{"compound": "Sr3CaCd4P6", "space_group": "Cm", "method": "PET-OMAD-S (machine-learned potential)", "bulk modulus [GPa]": 55}
{"compound": "Au3Sn2", "space_group": "Fdd2", "method": "PET-OMat-S (machine-learned potential)", "bulk modulus [GPa]": 81}
{"compound": "Ir2CuZn3", "space_group": "P2/m", "method": "r2SCAN", "bulk modulus [GPa]": 192}
{"compound": "Nb-Ag compound NbAg₃", "space_group": "Fm3̄m", "method": "r2SCAN", "bulk modulus [GPa]": 140}
{"compound": "cadmium mercury sulfide (Cd₃HgS₄)", "space_group": "Amm2", "method": "r2SCAN", "bulk modulus [GPa]": 60}
{"compound": "HfZr2Fe2Co7", "space_group": "C2", "method": "PET-OMat-S (machine-learned potential)", "bulk modulus [GPa]": 136}
{"compound": "V-W-Sn compound V₄W₄Sn", "space_group": "Imm2", "method": "PET-OMAD-S (machine-learned potential)", "bulk modulus [GPa]": 211}
{"compound": "Mg2Y3In", "space_group": "P-3m1", "method": "PBEsol", "bulk modulus [GPa]": 52}
{"compound": "nickel palladium tin antimonide (Ni₆Pd₂Sn₃Sb)", "space_group": "Pmm2", "method": "PET-OMat-S (machine-learned potential)", "bulk modulus [GPa]": 124}
{"compound": "Co-Cu-Al compound Co₃Cu₂Al₂", "space_group": "R3m", "method": "EAM (force field)", "bulk modulus [GPa]": 90}
{"compound": "CuAgTlAlS4", "space_group": "I-4", "method": "LDA", "bulk modulus [GPa]": 76}
{"compound": "Cs₄IrS₃O", "space_group": "P1", "method": "SevenNet-0 (machine-learned potential)", "remark": "not the ground state", "bulk modulus [GPa]": 13}
{"compound": "lanthanum scandium bismuth phosphide (La₂Sc₂Bi₂P)", "space_group": "I4/mmm", "method": "PET-MAD-S 1.6 (machine-learned potential)", "bulk modulus [GPa]": 59}
{"compound": "Co-Pd compound Co₃Pd₅", "space_group": "P4/mmm", "method": "SevenNet-0 (machine-learned potential)", "bulk modulus [GPa]": 166}
{"compound": "magnesium lutetium boride (MgLu₂B₆)", "space_group": "P6/mmm", "method": "PET-MAD-S 1.6 (machine-learned potential)", "bulk modulus [GPa]": 140}
{"compound": "Li4SrBi2", "space_group": "R-3m", "method": "PET-MAD-S 1.6 (machine-learned potential)", "bulk modulus [GPa]": 28}
{"compound": "Fe-Co-Pt-Ni compound Fe₆Co₃Pt₂Ni", "space_group": "P4mm", "method": "PBEsol", "bulk modulus [GPa]": 219}
{"compound": "Cd₂Sn₂P₃As", "space_group": "C2", "method": "PBEsol", "bulk modulus [GPa]": 62}
{"compound": "platinum palladium phosphide (PtPd₃P)", "space_group": "C2/m", "method": "PET-MAD-S 1.6 (machine-learned potential)", "bulk modulus [GPa]": 162}
{"compound": "ruthenium aluminum silicide (RuAl₆Si₂)", "space_group": "P6̄2m", "method": "PET-OMAD-S (machine-learned potential)", "bulk modulus [GPa]": 101}
{"compound": "MnCoFe6Ni16", "space_group": "Cmmm", "method": "PBEsol", "bulk modulus [GPa]": 216}
{"compound": "Au5Cu6Zn", "space_group": "Immm", "method": "PET-OMAD-S (machine-learned potential)", "bulk modulus [GPa]": 149}
{"compound": "Au-Sn compound Au₂Sn₃", "space_group": "P6₃/mmc", "method": "PET-MAD-S 1.6 (machine-learned potential)", "bulk modulus [GPa]": 79}
{"compound": "Cu₃AgSi₂S₂Se₄", "space_group": "P1", "method": "PET-OMAD-S (machine-learned potential)", "bulk modulus [GPa]": 70}